amorphous Al2O3 with 7.2×10¹⁴ OH/cm², reaction O-H* + Mo(PhEt)2 → O-Mo(PhEt)(PhEt·H)* (Mo(PhEt)2 = bis(ethylbenzene)molybdenum) at a full inhibitor layer of aniline (bound by aniline + OH* → C6H6N* + H2O; 4.5 per nm²), at a gas pressure of 10 Pa, in a 1.11 nm² simulation cell; transition-state theory on r²SCAN+rVV10 (remark: not checked against measurements; a structure isn't fully relaxed; a surface atom is drawn up, over an unknown barrier; crowded by its periodic images; from a constrained structure, not a true saddle; one patch of a glass that a learned potential made; the slab has a lower form; with estimated vibrations); log₁₀ of the Arrhenius prefactor for the surface reaction starting from the adsorbed state, in s⁻¹, at 250 °C: 12.2; lg(k/s⁻¹) for the reaction starting from the adsorbed state, 250 °C: -79.0
bare Ru(0001), reaction [C2H3O2]* + Ru(EtCp)2 → EtCp* + [C2H3O2]Ru(EtCp)* (Ru(EtCp)2 = bis(ethylcyclopentadienyl)ruthenium) at a full inhibitor layer of acetic acid (bound by AcOH → C2H3O2* + ½ H2; 7.6 per nm²), less one molecule per cell,, 1.57 nm² cell, gas at 10 Pa; transition-state theory on r²SCAN+rVV10 (remark: not checked against measurements; from a constrained structure, not a true saddle; with estimated vibrations); log₁₀ of the Arrhenius prefactor for the surface reaction starting from the adsorbed state, in s⁻¹, at 250 °C: 12.8; lg(k/s⁻¹) for the reaction starting from the adsorbed state, 250 °C: -28.9
amorphous HfO2 with 6.7×10¹⁴ OH/cm², reaction O-[C5H13O2Si]* + Ru(EtCp)2 → O-Ru(EtCp)* + [C5H13O2Si]EtCp* (Ru(EtCp)2 = bis(ethylcyclopentadienyl)ruthenium) at a full inhibitor layer of trimethoxy(propyl)silane (bound by Si(nPr)(OMe)3 + H* → SiC5H13O2* + CH4O; 2.5 per nm²), less one molecule per cell,, at a gas pressure of 10 Pa, in a 1.19 nm² simulation cell; transition-state theory on r²SCAN+rVV10 (remark: not checked against measurements; from a constrained structure, not a true saddle; one patch of a glass that a learned potential made; with estimated vibrations); log₁₀ of the Arrhenius prefactor for the surface reaction starting from the adsorbed state, in s⁻¹, at 250 °C: 12.5; lg(k/s⁻¹) for the reaction starting from the adsorbed state, 250 °C: -42.5
amorphous Si3N4 with 4.3 NH2 and 4.3 NH per nm², reaction N-[C4H8O]* + Hf(NEtMe)4 → N-Hf(NEtMe)3* + [C4H8O]NEtMe* (Hf(NEtMe)4 = tetrakis(ethylmethylamido)hafnium) at a full inhibitor layer of butanal (bound by butanal → C4H8O*; 0.9 per nm²), 1.16 nm² cell, gas at 10 Pa; transition-state theory on r²SCAN+rVV10 (remark: not checked against measurements; an unconfirmed saddle; crowded by its periodic images; its edge-sharing tetrahedra may be unusually reactive; one patch of a glass that a learned potential made; the slab has a lower form; with estimated vibrations); log₁₀ of the Arrhenius prefactor for the surface reaction starting from the adsorbed state, in s⁻¹, at 250 °C: 11.1; lg(k/s⁻¹) for the reaction starting from the adsorbed state, 250 °C: -13.8
bare Cu(111), reaction HfCp(NMe2)3 → Hf(C5H5)(NMe2)2* + NMe2* (HfCp(NMe2)3 = (cyclopentadienyl)tris(dimethylamido)hafnium) at a full inhibitor layer of CF3COOH (bound by CF3COOH → C2O2F3* + ½ H2; 6.1 per nm²), 1.48 nm² cell, gas at 10 Pa; transition-state theory on r²SCAN+rVV10 (remark: not checked against measurements; a lower path may exist; from a constrained structure, not a true saddle; the adsorbed precursor is ionized, so this holds only at about one per cell; the inhibitors move aside, over an unknown barrier; with estimated vibrations); log₁₀ of the Arrhenius prefactor for the surface reaction starting from the adsorbed state, in s⁻¹, at 250 °C: 9.8; lg(k/s⁻¹) for the reaction starting from the adsorbed state, 250 °C: -45.2
methylated amorphous SiO2 with 2.8 × 10¹⁴ Si-CH3/cm² and 1.4 × 10¹⁴ OH/cm² (SiOCH model), reaction O-H* + Ru(tmm)(CO)3 → O-Ru(CO)3(tmm·H)* (Ru(tmm)(CO)3 = tricarbonyl(trimethylenemethane)ruthenium) at a full inhibitor layer of benzoic acid (bound by PhCOOH + OH* → C7H5O2* + H2O; 0.7 per nm²), at a gas pressure of 10 Pa, in a 1.45 nm² simulation cell; transition-state theory on r²SCAN+rVV10 (remark: not checked against measurements; one patch of a glass that a learned potential made; the slab may have a lower form; with estimated vibrations); log₁₀ of the Arrhenius prefactor for the surface reaction starting from the adsorbed state, in s⁻¹, at 250 °C: 13.1; lg(k/s⁻¹) for the reaction starting from the adsorbed state, 250 °C: -4.7
W (110), bare, reaction Mo(NtBu)2(NMe2)2 → Mo(NtBu)(NMe2)2* + NtBu* (Mo(NtBu)2(NMe2)2 = bis(tert-butylimido)bis(dimethylamido)molybdenum) at a full inhibitor layer of 3-hexyne (bound by hexyne → C6H9* + ½ H2; 3.4 per nm²), less one molecule per cell,, at a gas pressure of 10 Pa, in a 1.48 nm² simulation cell; transition-state theory on r²SCAN+rVV10 (remark: not checked against measurements; from a constrained structure, not a true saddle; with estimated vibrations); log₁₀ of the Arrhenius prefactor for the surface reaction starting from the adsorbed state, in s⁻¹, at 250 °C: 9.2; lg(k/s⁻¹) for the reaction starting from the adsorbed state, 250 °C: -38.7
Mo (110), bare, reaction Ru(EtCp)2 → Ru(EtCp)* + EtCp* (Ru(EtCp)2 = bis(ethylcyclopentadienyl)ruthenium) at a full inhibitor layer of pyridine (bound by pyridine → C5H4N* + ½ H2; 4.6 per nm²), at a gas pressure of 10 Pa, in a 1.54 nm² simulation cell; transition-state theory on r²SCAN+rVV10 (remark: not checked against measurements; from a constrained structure, not a true saddle; with estimated vibrations); log₁₀ of the Arrhenius prefactor for the surface reaction starting from the adsorbed state, in s⁻¹, at 250 °C: 12.9; lg(k/s⁻¹) for the reaction starting from the adsorbed state, 250 °C: -53.1
amorphous TiO2 with 4.1×10¹⁴ OH/cm², reaction [C6H6N]* + TiCl4 → Cl* + [C6H6N]TiCl3 at a full inhibitor layer of aniline (bound by aniline + OH* → C6H6N* + H2O; 2.7 per nm²), less one molecule per cell,, at a gas pressure of 10 Pa, in a 1.46 nm² simulation cell; transition-state theory on r²SCAN+rVV10 (remark: not checked against measurements; from a constrained structure, not a true saddle; one patch of a glass that a learned potential made; the products lie above the transition state; with estimated vibrations); log₁₀ of the Arrhenius prefactor for the surface reaction starting from the adsorbed state, in s⁻¹, at 250 °C: 13.1; lg(k/s⁻¹) for the reaction starting from the adsorbed state, 250 °C: 1.1
amorphous Ta2O5 with 4.7×10¹⁴ OH/cm², reaction O-H* + Hf(MeCp)2Me2 → O-Hf(MeCp)Me2* + MeCpH (Hf(MeCp)2Me2 = dimethylbis(methylcyclopentadienyl)hafnium), at a gas pressure of 10 Pa, in a 1.27 nm² simulation cell; transition-state theory on r²SCAN+rVV10 (remark: this method missed its lab check on sticking probabilities; one patch of a glass that a learned potential made; the slab has a lower form; with estimated vibrations); log₁₀ of the Arrhenius prefactor for the surface reaction starting from the adsorbed state, in s⁻¹, at 250 °C: 12.1; lg(k/s⁻¹) for the reaction starting from the adsorbed state, 250 °C: 0.4